First-principles data

With HSE06 hybrid DFT, we obtain for tetragonal In₂NaClBr₂ in I4/mmm an electron effective mass of 0.40 mₑ.
With HSE06 hybrid DFT, we obtain for orthorhombic AlCuMg in Imma (at 10 GPa) (remark: without LO-TO splitting) a highest optical phonon frequency at Γ of 497 cm^-1.
With HSE06 hybrid DFT, we obtain for LaCuAs2 in R-3m (on the lattice of LaIrAs2) a density of states within about 0.2 eV of the Fermi energy of 0.714 states/eV per atom and a ⟨v_F⟩ of 5.475 10⁵ m/s.
With PET-MAD-S 1.6 (machine-learned potential), we obtain for Hf2SnGeO8 in Cmmm a G_Hill of 112.2 GPa, a Hill-averaged Young's modulus of 288.3 GPa, a Voigt-Reuss-Hill Poisson ratio ν_VRH of 0.285, a polycrystalline P-wave velocity of 6.803 km s⁻¹, an isotropic aggregate V_S of 3.728 km s⁻¹ and a Debye temperature Θ_D from the average sound velocity of 546.7 K.
Calculations on CsKLi4LaAcAs4 in Cm with DFT (PBEsol) yield a hole conductivity effective mass (directional harmonic mean) of 0.353 mₑ, a G_Hill of 22.24 GPa, a Hill-averaged Young's modulus of 53.72 GPa, a Γ-point frequency of the computational cell's topmost phonon branch of 385.3 cm^-1, an energy relative to the composition-weighted average of K₂Li₄LaAcAs₄ and Cs₂Li₄LaAcAs₄ in their C2/m forms of 7.680 meV per atom and a Voigt-Reuss-Hill Poisson ratio ν_VRH of 0.208.
Calculations on trigonal InSiS₃ in P3̄1m (+1% biaxial strain in the (0001) plane, other dimensions held) with DFT-LDA yield a total energy per atom referenced to zero strain of 2.113 meV per atom and an average in-plane normal stress (+ tensile, − compressive) of 1.595 GPa.
With r2SCAN meta-GGA, we obtain for cubic CrYF₆ in Fm3̄m a theoretical density of 3.131 g/cm^3, an average distance from each atom to its closest neighbor of 1.938 angstrom, a unit cell dimension a of 8.147 angstrom and an average of the 6 shortest interatomic distances from the Cr site of 1.905 angstrom.
With DFT (PBEsol), we obtain for tetragonal InTlCuAgS₄ in I4̄ a lowest q = 0 optical phonon frequency ν_opt (minus sign if imaginary) of 44.59 cm^-1.
With vdW-DF2, we obtain for antiperovskite Sr3PbO in Pm-3m (remark: without LO-TO splitting) a highest optical phonon frequency at Γ of 227 cm^-1.
Calculations on monoclinic W₂VS₄ in C2/m with DFT (PBEsol) (remark: without LO-TO splitting) yield a highest optical phonon frequency at Γ of 401 cm^-1.
Calculations on tetragonal InZn₂Pt in I4̄m2 with r2SCAN meta-GGA yield a volume of 15.9 Å^3/atom.
With DFT (PBEsol), we obtain for rhombohedral InLaS₂ in R3̄m a Debye temperature Θ_D from the average sound velocity of 228.3 K.